Simulation summary

formula; space group; case; method; remark; result
2H-tungsten disulfide; P6₃/mmc, No. 194; selenium-on-sulfur substitution, 2H polytype, at the measured lattice, charge 0, atom: S with 3 W at 2.40 Å, 3.4 Å from the defect; r2SCAN ΔSCF; such values missed their lab check, which had only other elements; "core-level S 2p binding-energy shift (relative to the perfect crystal) 0.02 eV; initial-state part of the S 2p shift (relative to the perfect crystal) 0.02 eV; final-state (screening) part of the S 2p shift (relative to the perfect crystal) 0.00 eV"
α-quartz silica; -; sulfur-on-oxygen substitution neighboring a silicon monovacancy, charge +2, atom: S with 3 O at 1.54 to 1.57 Å, part of the defect; PBEsol ΔSCF on r2SCAN geometries; "such values missed their lab check, which had only other elements; an unsure alignment"; core-level S 2p binding-energy shift (relative to S on O's site at charge 0) 7.99 eV
molybdenite (molybdenum disulfide); P6₃/mmc, No. 194; phosphorus-on-sulfur substitution, 2H polytype, at the measured lattice, charge -1, atom: S with 3 Mo at 2.39 Å, 3.2 Å from the defect; PBEsol ΔSCF on r2SCAN geometries; such values missed their lab check, which had only other elements; core-level S 2p binding-energy shift (relative to the perfect crystal) -0.46 eV
diamond cubic silicon; -; substitutional bismuth impurity neighboring a substitutional sulfur impurity, charge +1, atom: S with 3 Si at 2.30 Å, part of the defect; r2SCAN ΔSCF; "such values missed their lab check, which had only other elements; one k-point can split like atoms by about 0.3 eV; less sure, as charge may have moved towards the hole"; "core-level S 2p binding-energy shift (relative to S on Si's site at charge 0) 0.16 eV; final-state (screening) part of the S 2p shift (relative to S on Si's site at charge 0) 0.26 eV"
amorphous HfO₂ on single-layer WS₂; -; "S atom (bonded to 3 W at 2.39 to 2.41 Å and 1 Hf at 2.94 Å; 1.5 Å into the monolayer WS2 from the interface) in a stack"; PBEsol ΔSCF on HSE06+D3(BJ) geometries; "atoms' shifts narrowly missed their lab check; one small model of the interface"; "core-level S 2p binding-energy shift (relative to the mean line inside the monolayer WS2) 0.33 eV; initial-state part of the S 2p shift (relative to the mean line inside the monolayer WS2) 0.34 eV; final-state (screening) part of the S 2p shift (relative to the mean line inside the monolayer WS2) -0.01 eV"
amorphous SiO₂ on single-layer MoS₂; -; "S atom (bonded to 3 Mo at 2.39 Å; 2.8 Å from the defect's centre; 1.5 Å into the monolayer MoS2 from the interface) at an O dangling bond (backed by one Si) (charge -1; 0.7 Å into the amorphous SiO2 from the interface) in a stack"; HSE06 ΔSCF on HSE06+D3(BJ) geometries; "atoms' shifts narrowly missed their lab check; one small model of the interface"; core-level S 2p binding-energy shift (relative to the mean line inside the monolayer MoS2 without the defect) -0.47 eV
wurtzite zinc oxide; P6₃mc, No. 186; silver-on-zinc substitution neighboring a sulfur-on-oxygen substitution, charge +3, atom: S with 2 O at 1.62 Å, 1 Ag at 2.32 Å and 1 Zn at 2.71 Å, part of the defect; PBEsol ΔSCF on r2SCAN geometries; such values missed their lab check, which had only other elements; core-level S 2p binding-energy shift (relative to S on O's site at charge 0) 4.95 eV
4H-silicon carbide; P6₃mc, No. 186; sulfur-on-silicon substitution, 4H polytype, charge +2, on the Si site with 4 C at 1.88 to 1.89 Å, atom: S with 4 C at 1.80 Å, part of the defect; HSE06 ΔSCF on r2SCAN geometries; such values missed their lab check, which had only other elements; core-level S 2p binding-energy shift (relative to S on C's site at charge +2) 3.29 eV